DFT results

Co1 Ni1 Si4 (R3̄m), Ni(Si)⁰ (10-fold site), 24-site supercell, all Δμ = 0 relative to the elemental phases by PBEsol -> energy of formation 1.15 eV
AgP2 (P21/c), neutral Li interstitial, 24-atom cell, from the pure elements by PET-OMat-S (machine-learned potential) -> energy of formation -0.04 eV
ordered In₀.₇₅Ga₀.₂₅Se (P3m1), V(Se)⁰ (site 2 of 4), 32-site supercell, all Δμ = 0 relative to the elemental phases by revPBE+D3(BJ) (remark: doubtful: it includes the strain energy of another functional's geometry) -> energy of formation 2.26 eV
Nb1 O5 Ta1 (Pmc2₁), V(Ta)⁰, 28-site supercell, all Δμ = 0 relative to the elemental phases by PW91 (remark: doubtful: it includes the strain energy of another functional's geometry) -> energy of formation 17.75 eV
Ga1 In1 O4 Zn1 (R3m), Ga(In)⁰, 28-site supercell, all Δμ = 0 relative to the elemental phases by PBE (remark: doubtful: it includes the strain energy of another functional's geometry) -> energy of formation -0.65 eV
Al2 Mg1 (I4/mmm), V(Al)⁰, in the magnesium-rich limit, using a cell of 27 atoms by PBE -> energy of formation 0.70 eV
hexagonal LaCl₃ (P6₃/m), V(La)⁰, in the lanthanum-rich limit, using a cell of 24 atoms by r2SCAN -> energy of formation 14.16 eV
ordered GaP₀.₈As₀.₂ (Cm), V(P)⁰ (site 4 of 4), 30-site supercell, all Δμ = 0 relative to the elemental phases by PET-MAD-S 1.6 (machine-learned potential) -> energy of formation 3.64 eV
O4 Sn3 Zn1 (Pmm2), V(Sn)⁰ (site 1 of 2), 32-site supercell, all Δμ = 0 relative to the elemental phases by PBEsol+D3 (remark: doubtful: it includes the strain energy of another functional's geometry) -> energy of formation 3.01 eV
Hf2 O8 Ti1 Zr1 (Cmmm), V(O)⁰ (next to 2 Hf and 1 Zr), 24-site supercell, all Δμ = 0 relative to the elemental phases by MACE-MPA-0 (machine-learned potential) -> energy of formation 5.92 eV
ordered ZrS₁.₅Se₀.₅ (P3m1), V(S)⁰ (site 2 of 3), 24-site supercell, all Δμ = 0 relative to the elemental phases by PET-OMat-S (machine-learned potential) (remark: doubtful: it includes the strain energy of another functional's geometry) -> energy of formation 1.91 eV
ordered W₀.₅Mo₀.₅Si₂ (Cmmm), V(Mo)⁰, 36-site supercell, all Δμ = 0 relative to the elemental phases by rSCAN (remark: doubtful: it includes the strain energy of another functional's geometry) -> energy of formation 3.86 eV
cubic K₂Sn₂O₃, V(O)⁰, 28-site supercell, all Δμ = 0 relative to the elemental phases by WC (remark: doubtful: it includes the strain energy of another functional's geometry) -> energy of formation 4.02 eV
Mo7 N8 Ti1 (P3m1), V(N)⁰ (site 2 of 4), 32-site supercell, all Δμ = 0 relative to the elemental phases by PBEsol -> energy of formation 2.24 eV
ordered Mg₀.₅Zn₀.₅O (Pmc2₁), Hᵢ⁰, 32-site supercell, all Δμ = 0 relative to the elemental phases by PBE -> energy of formation 1.58 eV
ordered GaSe₀.₇₅S₀.₂₅ (P3m1), V(S)⁰, 32-site supercell, all Δμ = 0 relative to the elemental phases by PBE+D3(BJ) (remark: doubtful) -> energy of formation 3.32 eV
N3 V1 W2 (P6̄m2), Vac(N)⁰ (next to 6 W), 24-site supercell, all Δμ = 0 relative to the elemental phases by PET-OMAD-S (machine-learned potential) -> energy of formation 0.92 eV
B6 La1 (Pm3̄m), Laᵢ⁰, in the boron-rich limit, using a cell of 28 atoms by PBEsol -> energy of formation 14.44 eV
C2 I1 Y3 (P3̄m1), V(C)⁰, 24-site supercell, all Δμ = 0 relative to the elemental phases by r2SCAN -> energy of formation 1.82 eV
As1 In6 P5 (C222), V(In)⁰ (next to 4 P), 24-site supercell, all Δμ = 0 relative to the elemental phases by PBEsol (remark: doubtful) -> energy of formation 4.15 eV
cuprite (Cu₂O), V(O)⁰, in the oxygen-rich limit, using a cell of 24 atoms by r2SCAN (remark: doubtful: it includes the strain energy of another functional's geometry) -> energy of formation 2.92 eV
δ-MoN (P6₃mc), Hᵢ⁰, in the nitrogen-rich limit, using a cell of 32 atoms by SCAN (remark: doubtful: it includes the strain energy of another functional's geometry) -> energy of formation 2.34 eV
As2 In4 P1 Sb1 (R3m), V(P)⁰, 32-site supercell, all Δμ = 0 relative to the elemental phases by PBE -> energy of formation 1.62 eV
Nb1 O8 Ta1 Y2 (C2), Hᵢ⁰, 24-site supercell, all Δμ = 0 relative to the elemental phases by SevenNet-l3i5 (machine-learned potential) -> energy of formation 1.41 eV
Al1 B1 In1 N3 (Cm), B(Al)⁰ (site 2 of 2), 36-site supercell, all Δμ = 0 relative to the elemental phases by BLYP+D3(BJ) (remark: doubtful: it includes the strain energy of another functional's geometry) -> energy of formation 1.32 eV
ordered Al₀.₇₅Ga₀.₂₅N (Pm3̄m), V(Al)⁰, 32-site supercell, all Δμ = 0 relative to the elemental phases by SevenNet-l3i5 (machine-learned potential) -> energy of formation 6.42 eV
Bi2 O2 Se1 (I4/mmm), V(Bi)⁰, 25-site supercell, all Δμ = 0 relative to the elemental phases by r2SCAN+D4 (remark: doubtful: it includes the strain energy of another functional's geometry) -> energy of formation 4.67 eV
N3 Ta1 W2 (P6̄m2), Nᵢ⁰, 24-site supercell, all Δμ = 0 relative to the elemental phases by PBE -> energy of formation 3.43 eV
chalcopyrite AgInTe₂, V(Te)⁰, 32-site supercell, all Δμ = 0 relative to the elemental phases by r2SCAN -> energy of formation 1.98 eV
C (R3̄m), V(C)⁰ (site 2 of 2), 36-site supercell, all Δμ = 0 relative to the elemental phases by SCC-DFTB+LJ (tight binding) (remark: doubtful: it includes the strain energy of another functional's geometry) -> energy of formation 8.15 eV
WMoS4 (R3m), neutral S vacancy (site 4 of 4), 24-atom cell, from the pure elements by r2SCAN+rVV10 (remark: doubtful: it includes the strain energy of another functional's geometry) -> energy of formation 3.20 eV
ordered Ge₁.₅Si₁.₅N₄ (P6̄), V(Si)⁰, 28-site supercell, all Δμ = 0 relative to the elemental phases by r2SCAN -> energy of formation 11.97 eV